Formula; Space group; Case; Theory; Lattice thermal conductivity along c at 300 K by the Boltzmann equation in r2SCAN [W/(m K)]
orthorhombic CaPt₃O₆; Cmmm, orthorhombic; temperature: 300, grain: 1000; DFT-r2SCAN; 50.32
rhombohedral ZnGa₁₂O₁₉; R3̄, rhombohedral; temperature: 300; DFT-r2SCAN; 7.28
trigonal WSiP₃; P3m1, trigonal; temperature: 300; r²SCAN+rVV10; 2.41
CsAsOF2; P212121; temperature: 300; DFT-r2SCAN; 0.89
orthorhombic zinc germanium nitride; -; temperature: 300, grain: 20; DFT-r2SCAN; 67.83
tetragonal BeSiP₂; P4̄m2, tetragonal; temperature: 300; DFT-r2SCAN; 115.27
LaBi3Ge3Se3S9; R3c; temperature: 300; DFT-r2SCAN; 0.42
orthorhombic lead metatantalate; Pnma, orthorhombic; temperature: 300; DFT-r2SCAN; 1.69